{"formula": "MnFe2Ni8", "sg": "C2/m", "xc": "LDA", "total magnetic moment per atom [μ_B/atom]": 1.15}
{"formula": "FeCo2Pt5Ni2", "sg": "P2/m", "xc": "LDA (VWN)", "total magnetic moment per atom [μ_B/atom]": 0.95}
{"formula": "TiTa2Se4", "sg": "C2/m", "xc": "LDA", "total magnetic moment per atom [μ_B/atom]": 0.13}
{"formula": "MgCdCo2Ni2In2", "sg": "P-4m2", "case": "P = 2 GPa", "xc": "PBEsol", "total magnetic moment per atom [μ_B/atom]": 0.11}
{"formula": "U2N2Te", "sg": "I4/mmm", "case": "+3.6% shear strain between [100] and [001]", "xc": "HSE06", "total magnetic moment per atom [μ_B/atom]": 0.80}
{"formula": "Fe2Sb3", "sg": "R-3c", "case": "+1.5% biaxial strain in (0001), no Poisson relaxation", "xc": "PBEsol", "total magnetic moment per atom [μ_B/atom]": 0.21}
{"formula": "FePd2Cu", "sg": "I4/mmm", "case": "90° spin spiral", "xc": "PBEsol", "total magnetic moment per atom [μ_B/atom]": 0.00}
{"formula": "Fe4O5", "sg": "Cmcm", "xc": "HSE12s", "remark": "not the ground state", "total magnetic moment per atom [μ_B/atom]": 2.00}
{"formula": "LuMn6Se8", "sg": "Fm-3m", "case": "under uniaxial strain of +2% in the [111] direction", "xc": "r2SCAN", "remark": "not the ground state", "total magnetic moment per atom [μ_B/atom]": 1.93}
{"formula": "CrPt3Te8", "sg": "C2/m", "xc": "HSE06", "total magnetic moment per atom [μ_B/atom]": 0.23}
{"formula": "SrRuFeO6", "sg": "P-31c", "case": "biaxial ε_∥ = -4.5%, (0001) plane", "xc": "WC", "remark": "doubtful", "total magnetic moment per atom [μ_B/atom]": 0.00}
{"formula": "Cs2FeBrF6", "sg": "I4/mmm", "case": "collinear AFM, moments changing sign from one (101) plane to the next", "xc": "HSE06", "total magnetic moment per atom [μ_B/atom]": 0.00}
{"formula": "MnZrO3", "sg": "R3c", "case": "biaxial ε_∥ = +1.5%, (0001) plane", "xc": "r2SCAN", "total magnetic moment per atom [μ_B/atom]": 0.00}
{"formula": "VBAsO", "sg": "P4/nmm", "xc": "SCAN", "total magnetic moment per atom [μ_B/atom]": 0.67}
{"formula": "TmMg3", "sg": "Pm-3m", "xc": "HISS", "remark": "doubtful: the run may have ended in a false, metastable or unconverged electronic or spin state", "total magnetic moment per atom [μ_B/atom]": 0.25}
{"formula": "MnCu4Al5", "sg": "P4/mmm", "case": "-1.5% biaxial strain in the (100) plane", "xc": "PBEsol", "total magnetic moment per atom [μ_B/atom]": 0.10}
{"formula": "CrCo8", "sg": "I4/mmm", "case": "under uniaxial strain of +2.4% in the [100] direction", "xc": "HLE17", "total magnetic moment per atom [μ_B/atom]": 1.87}
{"formula": "NiPO4", "sg": "I41md", "xc": "HSE06", "total magnetic moment per atom [μ_B/atom]": 0.17}
{"formula": "MoCo5Al2", "sg": "R-3m", "xc": "r2SCAN", "remark": "doubtful", "total magnetic moment per atom [μ_B/atom]": 1.02}
{"formula": "NiCo2HfO6", "sg": "R3", "xc": "PBEsol", "remark": "doubtful", "total magnetic moment per atom [μ_B/atom]": 0.20}
{"formula": "C4H12Br4CuN2", "sg": "C2/c", "case": "P = 12 GPa", "xc": "r2SCAN+D3(BJ)", "total magnetic moment per atom [μ_B/atom]": 0.04}
{"formula": "MnPb4", "sg": "Fmmm", "xc": "SOGGA", "remark": "not the ground state", "total magnetic moment per atom [μ_B/atom]": 0.00}
{"formula": "TaMnNiRh", "sg": "I-4m2", "case": "-0.75% uniaxial strain along [001]", "xc": "HSE06", "remark": "doubtful: it relaxed to a cell whose proportions differ from the given one's by over 8%", "total magnetic moment per atom [μ_B/atom]": 0.00}
{"formula": "Sc6TiV3Ag2", "sg": "I4mm", "xc": "PBEsol", "remark": "not the ground state; doubtful", "total magnetic moment per atom [μ_B/atom]": 0.58}